La2YScO6 [No. 146]; LAK; E_f: -3.8 eV atom⁻¹
TaSn4S5Se5 [No. 8], two-dimensional crystal, layer number N = 1; HSE06+D3(BJ) (remark: doubtful: it includes the strain energy of another functional's geometry); E_f: -0.5 eV atom⁻¹
TiFeIrGa [F-43m]; r2SCAN; E_f: -0.6 eV atom⁻¹
Ta2MoCo [No. 123]; r2SCAN; E_f: -0.1 eV atom⁻¹
CeTeCl [No. 129]; HSE06 (remark: doubtful: it includes the strain energy of another functional's geometry); E_f: -2.4 eV atom⁻¹
NbW2AlN4 [No. 156]; PBEsol; E_f: -0.6 eV atom⁻¹
Ag2CdSiS3Te [No. 8]; rev-vdW-DF2 (remark: doubtful: it includes the strain energy of another functional's geometry); E_f: -0.4 eV atom⁻¹
Y2Ga6As3N5 [Amm2]; PET-MAD-S 1.6 (machine-learned potential); E_f: -0.6 eV atom⁻¹
Zr7ScPb8 [No. 8]; MS-B86bl (remark: doubtful: it includes the strain energy of another functional's geometry); E_f: -0.2 eV atom⁻¹
SnSi2Se6 [C2/c]; PET-MAD-S 1.6+D3(BJ) (machine-learned potential); E_f: -0.4 eV atom⁻¹
InAlSe3 [No. 9]; LDA (remark: doubtful: it includes the strain energy of another functional's geometry); E_f: -0.6 eV atom⁻¹
NbRhAs2 [Pnma]; MACE-MPA-0 (machine-learned potential); E_f: -0.5 eV atom⁻¹
SnTiO3 [No. 11]; HSE06; E_f: -2.4 eV atom⁻¹
Sc2Zn [No. 62]; HSE06 (remark: doubtful: it includes the strain energy of another functional's geometry); E_f: -0.3 eV atom⁻¹
Ti2Al [No. 189]; SG4 (remark: doubtful: it includes the strain energy of another functional's geometry); E_f: -0.3 eV atom⁻¹
ScGaNb2O8 [P-1]; MACE-MPA-0 (machine-learned potential); E_f: -2.8 eV atom⁻¹
ordered Rb0.5K0.5ClF6 [No. 148]; HSE06; E_f: -1.1 eV atom⁻¹
Zr2TiRuN4 [No. 11]; HSE06 (remark: doubtful: it includes the strain energy of another functional's geometry); E_f: -1.3 eV atom⁻¹
Sr6As2PAt3 [No. 12]; r2SCAN; E_f: -1.7 eV atom⁻¹
NiAgAl2 [No. 123]; LDA (remark: doubtful: it includes the strain energy of another functional's geometry); E_f: -0.4 eV atom⁻¹
CoIn5 [No. 140]; PBEsol; E_f: 0.0 eV atom⁻¹
Cu2AgInTiSe4 [No. 111]; SCAN; E_f: -0.5 eV atom⁻¹
ordered Sr0.5Ca0.5ZnSi [No. 164]; r2SCAN; E_f: -0.5 eV atom⁻¹
ZrTiVN4 [Cmc21]; r2SCAN; E_f: -1.5 eV atom⁻¹
SnGe6Se2S3Te2 [No. 44]; BLYP (remark: doubtful: it includes the strain energy of another functional's geometry); E_f: -0.2 eV atom⁻¹
Ca4Sn2S3O5 [No. 6]; LDA (remark: doubtful: it includes the strain energy of another functional's geometry); E_f: -2.3 eV atom⁻¹
Au4InSb [No. 216]; r2SCAN; E_f: 0.0 eV atom⁻¹
ordered PbSe0.5Te0.5 [No. 74]; MACE-MPA-0 (machine-learned potential); E_f: -0.5 eV atom⁻¹
yttrium oxyorthogermanate (Y2GeO5) [No. 15]; LDA (remark: doubtful: it includes the strain energy of another functional's geometry); E_f: -3.3 eV atom⁻¹
TaNb2C2 [No. 166]; HSE06 (remark: doubtful: it includes the strain energy of another functional's geometry); E_f: -0.7 eV atom⁻¹
Pb4SnS4Se [Cm]; r2SCAN+SOC (remark: doubtful: it includes the strain energy of another functional's geometry); E_f: -0.5 eV atom⁻¹
Ru2Co3Ni9Zn2 [No. 42]; PBEsol; E_f: 0.0 eV atom⁻¹